LDA on r2SCAN+rVV10 geometries run on a free-standing (001) film of 6 cation layers cut from polar orthorhombic (Pca21) HfO2, polar axis c, with 2 NH3 taken up on each face per 26 Å² cell, faces named by its polarization as cut (remark: not checked against measurements; the film left that phase as it relaxed, and what it became depends on the search; sensitive to the arrangement of H) finished: vacuum level (VL) offset of the +P face with respect to the −P face = 0.01 eV
PBEsol on r2SCAN+rVV10 geometries run on freestanding Hf₀.₅Zr₀.₅O₂ membrane with (001) faces and 2 cation layers, derived from the polar oIII polymorph (Pca2_1), polar c axis, layer-by-layer Hf/Zr ordering, 2 adsorbed H₂O per face per 26 Å² surface unit cell (remark: not checked against measurements; it may have no barrier to the lower form; sensitive to the arrangement of H; only metastable) finished: vacuum level (VL) offset of the +P face with respect to the −P face = -0.26 eV
r2SCAN+rVV10 run on unsupported (0001) nanosheet of 2 cation layers taken from the wurtzite polymorph of GaN (P6_3mc), 2×2 surface unit cell, area 35 Å², 3 F⁻ added to the positively charged face and an equal number of H⁺ to the negatively charged face (remark: not checked against measurements; sensitive to the arrangement of H) finished: vacuum level (VL) offset of the +P face with respect to the −P face = 2.93 eV
PBEsol on r2SCAN+rVV10 geometries run on freestanding ZrO₂ membrane with (111) faces and 10 cation layers, derived from the polar oIII polymorph (Pca2_1), polar along c, added OH⁻/H⁺ ion pairs at 1 per 46 Å² cell, anion on the positive face and cation on the negative (remark: not checked against measurements; sensitive to the arrangement of H) finished: vacuum level (VL) offset of the +P face with respect to the −P face = 0.56 eV